Computed values

MgHgSn₂As₄ in I4̄, (103) surface plane by r2SCAN+rVV10 → specific surface energy 0.72 J/m2